First-principles data

rev-vdW-DF2 run on *RuCl(CO) → *Ru(CO) + *Cl on the Al/Ru-terminated RuAl(110) facet (remark: this method puts whole depositions too far uphill) finished: reaction energy (each species adsorbed separately) = 0.46 eV
optB88-vdW//rev-vdW-DF2 run on surface step Rh(chd)* + O* → Rh(cyclo[CH₂CHCHCHCHCH])* + OH* on the Rh(100) surface, chd: 1,3-cyclohexadiene (remark: this method puts whole depositions too far uphill; a bond is so stretched that an adsorbate may be little more than its pieces) finished: reaction energy (each species adsorbed separately) = -0.56 eV
RPBE//rev-vdW-DF2 run on adsorbed HCOOH splitting into adsorbed HCO and OH on Ir(111) predosed with 1.9 (EtCp) per nm², 1.61 nm² cell (remark: not checked against measurements) finished: reaction energy (each species adsorbed separately) = 0.68 eV
optB88-vdW//rev-vdW-DF2 run on SiF₄* → SiF₃* + F* on Si-terminated HfSi(210) (b < c < a) (remark: not checked against measurements) finished: reaction energy (each species adsorbed separately) = -1.04 eV